revTPSS run on cubic Bi₂O₇Sn₂ finished: strong-absorption onset (α = 10 μm⁻¹) = 3.562 eV, reflectance R at λ = 589 nm = 19.39 %, index of refraction n for 589 nm light = 2.574, extinction coefficient k at 589 nm = 0.000, index of refraction n for 193 nm light = 1.834, extinction coefficient k at 193 nm = 1.898
MACE-MPA-0 (machine-learned potential) run on Ba2SrScTi2O9 in P-3m1 (remark: without LO-TO splitting) finished: highest-frequency Γ mode without LO–TO splitting = 680 cm-1
DFT-PBEsol run on CoNi₇ in R-3m, at the lattice parameters of Mn₇Co finished: stiffness matrix element C44 = 24.62 GPa, maximum spin magnetic moment on a single atom = 1.922 μB
DFT (r2SCAN) run on P₄PdSn₃ in Amm2 finished: crystallographic density Dx = 5.006 g/cm^3, average nearest-neighbour interatomic distance = 2.440 Å
EAM (force field) run on Fe₃Pd₃Pt₂ in P-4m2, under biaxial strain of +1.5% in the (001) plane finished: E_strained − E_unstrained = 2.588 meV atom⁻¹, average in-plane normal stress (+ tensile, − compressive) = 1.980 GPa
SevenNet-0 (machine-learned potential) run on CuFe₂InS₄ in I-42m, under biaxial strain of -0.75% in the (001) plane finished: E_strained − E_unstrained = 0.380 meV atom⁻¹, average in-plane normal stress (+ tensile, − compressive) = -0.405 GPa
EV93 run on Cd₆S₅Te in R3, +0.5% axial strain in the [1-100] direction finished: reciprocal of the direction-averaged inverse hole effective mass = 0.555 m0
DFT-PBEsol run on Au₄Ti in I4/m, +1% axial strain in the [100] direction finished: computed VBM–CBM gap = 0.00 eV